Formula & System & Theory & Remark & Binding energy (positive if bound) relative to 3 separate atoms of interstitial H 6.8 Å into the 4H-SiC (Fermi level at the CBM of 4H-SiC) [eV] \\
\hline
a Si vacancy with added 3 H near the interface of SiO2 on 4H-SiC(11-20) & 2.3 Å into the 4H-SiC from interface 1 & r2SCAN & one site in one model; not checked against measurements & 8.26 \\